Computed values

With r²SCAN, we obtain for ordered La2Ge0.5Si0.5 in C2/c, #15 a mean Bader basin volume (La) of 29.3 Å³, a mean Bader basin volume (Ge) of 30.0 Å³ and a mean Bader basin volume (Si) of 34.2 Å³.
Calculations on Y4Ir7Ga6 in Im-3m, #229 with r²SCAN yield a mean Bader basin volume (Y) of 13.6 Å³, a mean Bader basin volume (Ir) of 21.5 Å³ and a mean Bader basin volume (Ga) of 14.6 Å³.
Calculations on La2NF in R-3m, #166 with r²SCAN yield a mean Bader basin volume (La) of 22.6 Å³, a mean Bader basin volume (N) of 14.7 Å³ and a mean Bader basin volume (F) of 13.3 Å³.
With r²SCAN+U, we obtain for Y2NiTiO6 in R3, #146 a mean Bader basin volume (Y) of 12.6 Å³, a mean Bader basin volume (Ni) of 8.8 Å³, a mean Bader basin volume (Ti) of 6.7 Å³ and a mean Bader basin volume (O) of 12.6 Å³.
With r²SCAN, we obtain for PdGa3 in Cmcm, #63 a mean Bader basin volume (Pd) of 19.1 Å³ and a mean Bader basin volume (Ga) of 15.8 Å³.
With r²SCAN, we obtain for Y2Sc5Ir3 in Cmc2_1, #36 a mean Bader basin volume (Y) of 17.0 Å³, a mean Bader basin volume (Sc) of 12.6 Å³ and a mean Bader basin volume (Ir) of 38.9 Å³.
With r²SCAN+rVV10, we obtain for La3As2S in Immm, #71 a mean Bader basin volume (La) of 22.9 Å³, a mean Bader basin volume (As) of 34.7 Å³ and a mean Bader basin volume (S) of 30.2 Å³.
Calculations on Ba3InP3 in Cmce, #64 with r²SCAN+rVV10 yield a mean Bader basin volume (Ba) of 29.6 Å³, a mean Bader basin volume (In) of 19.1 Å³ and a mean Bader basin volume (P) of 38.9 Å³.
Calculations on Ba2Zr3O8 in C2/m, #12 with r²SCAN yield a mean Bader basin volume (Ba) of 26.2 Å³, a mean Bader basin volume (Zr) of 10.4 Å³ and a mean Bader basin volume (O) of 16.6 Å³.
With r²SCAN+rVV10, we obtain for Sr8Pd2P in C2/m, #12 a mean Bader basin volume (Sr) of 36.0 Å³, a mean Bader basin volume (Pd) of 61.0 Å³ and a mean Bader basin volume (P) of 45.3 Å³.
With r²SCAN, we obtain for Zr4AuC2Sb in P-6m2, #187 a mean Bader basin volume (Zr) of 13.7 Å³, a mean Bader basin volume (Au) of 27.0 Å³, a mean Bader basin volume (C) of 15.1 Å³ and a mean Bader basin volume (Sb) of 28.2 Å³.
Calculations on C3F4 in Pbcn, #60 with r²SCAN+rVV10 yield a mean Bader basin volume (C) of 7.5 Å³ and a mean Bader basin volume (F) of 14.2 Å³.
With r²SCAN+rVV10, we obtain for CsKGeBr4 in I4mm, #107 a mean Bader basin volume (Cs) of 39.2 Å³, a mean Bader basin volume (K) of 24.4 Å³, a mean Bader basin volume (Ge) of 16.7 Å³ and a mean Bader basin volume (Br) of 40.8 Å³.
Calculations on Cs3SbSe4 in Pnma, #62 with r²SCAN+rVV10 yield a mean Bader basin volume (Cs) of 39.7 Å³, a mean Bader basin volume (Sb) of 22.1 Å³ and a mean Bader basin volume (Se) of 43.0 Å³.
With r²SCAN, we obtain for Ag2InF6 in P21/c a mean Bader basin volume (Ag) of 17.6 Å³, a mean Bader basin volume (In) of 11.3 Å³ and a mean Bader basin volume (F) of 15.3 Å³.
With r²SCAN, we obtain for Pa3PuN7 in Cmcm, #63 a mean Bader basin volume (Pa) of 16.2 Å³, a mean Bader basin volume (Pu) of 15.1 Å³ and a mean Bader basin volume (N) of 13.0 Å³.